DFT results

Task: estimate the r²SCAN result for an O atom (bonded to 2 In and 2 Zn; 3.50 Å from the defect) at an O vacancy (charge +2; the missing O was bonded to 1 Ga and 3 Zn; nearest metals Zn at 1.7 Å, Zn at 2.4 Å, Ga at 2.4 Å, Zn at 3.0 Å and Ga at 3.3 Å) in amorphous phase of In-Ga-Zn-O with 1:1:2 cation stoichiometry (remark: such values missed their lab check; a learned potential made the glass; includes a lasting rearrangement of the glass).
Answer: C_Q (e²qQ/h) of ¹⁷O -2.34 MHz and EFG asymmetry parameter η 0.23

Task: estimate the PBE0-D3(BJ)/SMD//B3LYP-D4 result for aqueous-phase scission of the tin–oxygen bond in Sn(OH)-OSnOH (a molecular model for SnO) by the F⁻ ion (pathway with the entering group first bound to the metal, at 1 M etchant with 3 more explicit waters) (remark: this method missed its lab check; the metal has fewer neighbors than in many solids, so may react far more easily than its film; the metal may hold too few waters; ωB97M-V's barriers on metals are below measured ones; forms with a further bridge, which can be much lower, were left out).
Answer: effective activation Gibbs energy at 25 °C (maximum rise above the lowest preceding minimum, reactants included) 27.5 kJ/mol and log10 of the Eyring rate constant per bond (s⁻¹) at 25 °C and 1 M etchant 8.0

Task: estimate the HSE06 on r2SCAN geometries result for a Zn atom (bonded to 5 O at 1.92 to 2.46 Å) in amorphous phase of In-Ga-Zn-O with 3:2:1 cation stoichiometry (quenched structure 4, no defects) (remark: such values missed their lab check; a learned potential made the glass).
Answer: zinc-67 quadrupolar coupling C_Q -28.4 MHz

Q: What does r2SCAN+rVV10 give for SnO2(110) (rutile, initially clean) following 1:2 O-to-F exchange of 3.1 O/nm² (surface area of 1.29 nm² per cell) (remark: from a provisional projection; sensitive to the slab's thickness)?
A: The initial-state average ICOHP of the back bonds to O left unbroken, for surface Sn that gains 1 added F neighbours is -4.66 eV and the mean ICOHP of remaining tin–oxygen back bonds after the modification at surface Sn attached to 1 added F is -4.62 eV.